DFT results

Within DFT (PBEsol), K8Sn3SiO12 (Pm) is found to have a theoretical band gap of 2.3 eV.
Within DFT (PBE), the FeB-type lanthanum monosilicide(010) surface (film thickness 6.0 Å) is found to have a mean distance to the nearest neighbour of 2.775 Å, a distance between the film's outermost nuclei of 4.096 Å and a shortest distance between two atoms of 2.408 Å.
the lanthanum silver oxysulfide(100) surface (P4/nmm, #129) (film thickness 8.2 Å) was studied in r2SCAN meta-GGA, where its ionization potential equals 4.1 eV.
Within DFT (PBE), HfZrSn2Se8 (C2/m) is found to have a mean distance from Zr to its 6 nearest neighbours of 2.719 Å and a mean distance from Hf to its 6 nearest neighbours of 2.696 Å.
Within HSE06+D3(BJ), the ordered Zr<sub>0.5</sub>Ti<sub>0.5</sub>O<sub>2</sub>(100) surface (Pmn2<sub>1</sub>, #31) (film thickness 5.8 Å) is found to have an electron affinity of 2.8 eV.
the Ir<sub>2</sub>Pd(100) surface (I4/mmm, #139) (film thickness 4.1 Å) was studied in DFT (PBEsol) (remark: doubtful: it includes the strain energy of another functional's geometry), where its surface energy equals 2.9 J/m2.
In<sub>4</sub>AlAsP<sub>3</sub>Sb (P1, #1) was studied in DFT (PBEsol), where its hole mass (harmonic mean over directions) equals 0.110 m_e and its energy of mixing from In4AlP4Sb and In4AlAs4Sb in the I-4 structure equals 0.985 meV/atom.
Al<sub>Ga</sub>[0] (site 3 of 4) in Ga<sub>2</sub>AlN<sub>3</sub> (Cm, #8) (relative to the pure elements, supercell of 24 atoms) was studied in PBE+D3(BJ) (remark: doubtful: it includes the strain energy of another functional's geometry), where its formation energy equals -1.9 eV.